First-principles data

| crystal | case | theory | remark | lowest-formation-energy charge state with the Fermi level at the valence band edge of amorphous In2O3 [e] | stable charge state at the CBM of amorphous In2O3 [e] |
|---|---|---|---|---|---|
| interstitial O near the interface of amorphous HfO2 on amorphous In2O3 | 2.4 Å into the amorphous HfO2 from interface 1, bonded to 1 Hf + 2 O at charge +2, bonded to 2 Hf + 2 In at charge -2 | DFT-HSE06 | one site in one model; shallow levels aren't counted; the defect moves or rebonds away from this site; its depth differs with its charge | 2 | -2 |